Calculated properties

Ti3Cr2N5 (C2/m) by MACE-MPA-0 (machine-learned potential) → volume per atom 9 Å^3/atom
WMo3S6Se2 (Cm), under 1.5 GPa by r2SCAN+D3(BJ) → volume per atom 18 Å^3/atom
TaAs (I41md), -0.75% biaxial strain in the (001) plane by SevenNet-0+D3(BJ) (machine-learned potential) → lowest ω_opt(Γ) (< 0 if imaginary) 84.50 cm^-1
Ru2PbSi (P21) by DFT (PBEsol) → ρ 11.39 g/cc, mean nearest-neighbor separation 2.463 Å, cell parameter a 4.877 Å, unit-cell parameter b 5.065 Å, c-axis lattice parameter 5.175 Å, angle β between the conventional lattice vectors a and c 94.07 °
GdPd2P2 (I4/mmm) by r2SCAN meta-GGA → computed bandgap 0.0 eV
YScN2 (P3m1), +2% uniaxial strain along [0001] by DFT (PBE) (remark: doubtful: the gap is so narrow that the bands may be crossed or inverted) → computed lowest direct band-gap energy E_dir 0.681 eV
skutterudite IrP3 by r2SCAN meta-GGA → ρ 7.280 g/cc, mean nearest-neighbor separation 2.268 Å, cell parameter a 8.043 Å, average distance from the P site to its 4 nearest neighbors 2.323 Å; vs observed: density 7.36 g/cm³ (skutterudite, 298 K, X-ray density), a = 8.015 Å (skutterudite, 298 K)
LiPdGa2 (Fm-3m) by DFT-LDA (remark: without LO-TO splitting) → ω_max(Γ) 365 cm^-1
AlB3N3Sb (Pmm2) by vdW-DF-C09 → E_form -0.3 eV per atom
AgAl4 (P-6m2) by PET-MAD-S 1.6 (machine-learned potential) → volume per atom 16 Å^3/atom
BaCaPd2Si2 (Pmm2) by DFT (PBEsol) → volume per atom 23 Å^3/atom
Mg3ZnO4 (Cmmm), (001)-plane biaxial strain: +2.4% by DFT (PBE) → volume per atom 10 Å^3/atom
Ga3PAs2 (Cm), Cm site ordering, fraction of unlike pairs = 44% by DFT (PBEsol) → volume per atom 22 Å^3/atom
Al3PAs2 (P3m1) by HSE06 hybrid DFT → computed lowest direct band-gap energy E_dir 2.831 eV
Cd3Mg4O7 (Imm2), +0.5% axial strain in the [010] direction by r2SCAN meta-GGA → electron band mass 0.28 m_e
SrPbZrTiO6 (Pmm2), +3% axial strain in the [001] direction by PET-MAD-S 1.6 (machine-learned potential) → E_strain 3.411 meV atom⁻¹, applied uniaxial stress (σ > 0 for tension) 2.306 GPa
Al3As2Sb (Imm2), +1.6% uniaxial strain along [100] by DFT (PBEsol) (remark: doubtful) → average high-frequency dielectric constant 10.67
ZrMn2 (Fd-3m), lattice fixed to that of ZrV2 by revPBE → density of electronic states g(E) within roughly 0.2 eV on either side of the Fermi level 1.129 states/eV per atom, spin polarization near the Fermi level 54.81 %, maximum local spin moment 1.547 μB
Sc2GaAlO6 (R3) by HSE06 hybrid DFT → computed bandgap 6.3 eV
Mg2CuO3 (Immm) by SevenNet-l3i5 (machine-learned potential) → E_form -1.9 eV per atom
GaBBi2 (P3m1), (0001) biaxial strain, ε_∥ = +1.6%, ε_⊥ = 0 by DFT (PBE) → mean nearest-neighbor separation 2.530 Å, min. Ga–1NN distance 2.712 Å, maximum distance from Ga to its first-shell neighbors 2.800 Å
ZrTiCu2 (Amm2), (100) biaxial strain, ε_∥ = +1.6%, ε_⊥ = 0 by DFT (PBEsol) → mean nearest-neighbor separation 2.584 Å, min. Zr–1NN distance 2.718 Å, maximum distance from Zr to its first-shell neighbors 3.202 Å
CrMoC2 (R-3m), -2% biaxial strain in the (0001) plane by MACE-MPA-0 (machine-learned potential) → volume per atom 9 Å^3/atom
BiMn2VO7 (Cm) by WC → maximum local spin moment 3.525 μB
Co2NiCu2Al5 (P4mm), (001)-plane biaxial strain: -1.5% by SevenNet-l3i5 (machine-learned potential) → E_strain 1.823 meV atom⁻¹, ⟨σ_∥⟩ (tension positive) -1.607 GPa
Ga2AlP3 (C222) by DFT (PBE) → hole effective mass (harmonic mean over directions) 0.252 m_e
Rb2AgMnF6 (Fm-3m), -0.8% axial strain in the [111] direction by DFT (PBEsol) → density of electronic states g(E) within roughly 0.2 eV on either side of the Fermi level 0.213 states/eV per atom, spin polarization near the Fermi level 100 %, maximum local spin moment 3.334 μB, E_strain 0.141 meV atom⁻¹, applied uniaxial stress (σ > 0 for tension) -0.323 GPa
zincblende SiSn by PET-MAD-S 1.6 (machine-learned potential) → relative energy vs. the P-3m1 polymorph -35.04 meV atom⁻¹
Sc3GaN4 (C2/m) by DFT (PBEsol) (remark: doubtful) → static k value 56
LaYC2I2 (Cm), +1.2% biaxial strain in the (001) plane by PBE+D3(BJ) → maximum distance from La to its first-shell neighbors 2.851 Å, strain perpendicular to the (001) plane -0.776 %
Li2CdSnS4 (Pmn2_1) by r2SCAN meta-GGA → electron band mass 0.29 m_e
B2S2Te (I4_1md) by WC → computed bandgap 1.7 eV